With RPBE//rev-vdW-DF2, we obtain for the conversion of adsorbed 1,3-cyclohexadiene into cyclo[CH2CHCHCHCHCH]* and H* on Mo(110) precovered with 3.6 N(CH3)2/nm² (1.12 nm² cell, chd: 1,3-cyclohexadiene) (remark: the layer rearranges into a higher form than its reference, and a lower one may exist; any barrier to entering the layer is left out) an energy of the transition state relative to the gas-phase reactant of 1.65 eV.
With optB88-vdW//rev-vdW-DF2, we obtain for the decomposition of N2H4* to NH2NH* + H* over Rh(111) in the presence of coadsorbed cyclopentadienyl (Cp) at 1.9 nm⁻² (supercell area of 1.57 nm²) (remark: the same calculation in rev-vdW-DF2 missed its lab check on clean surfaces' barriers; any barrier to entering the layer is left out) an energy of the transition state relative to the gas-phase reactant of -0.36 eV.
Calculations on the reaction HCOOH* → CHOH* + O* on Ru(0001) precovered with 4.9 C2H5 per nm² (1.02 nm² cell) with RPBE//rev-vdW-DF2 (remark: the layer has a lower arrangement that the search missed; the barrier may be too high, as the path starts above the reactants' lowest state; the search may have missed a lower arrangement of the layer) yield an energy of the transition state relative to the gas-phase reactant of 1.74 eV and an energy of the transition state less that on the clean surface, both relative to the gas of 1.03 eV.